Simulation summary

Mg4IrPtAl2 (P-6m2, no. 187) by DFT (r2SCAN) -> lattice parameter a 4.325 angstrom, c-axis length 8.686 angstrom, density 6.356 g/cm^3, nearest-neighbor distance averaged over all atoms 2.676 angstrom, shortest nearest-neighbor distance 2.497 angstrom
BeCdHgS3 (P3m1, no. 156) by hybrid DFT (HSE06) -> lattice parameter a 3.914 angstrom, c-axis length 9.838 angstrom, density 5.321 g/cm^3, nearest-neighbor distance averaged over all atoms 2.317 angstrom, shortest nearest-neighbor distance 2.044 angstrom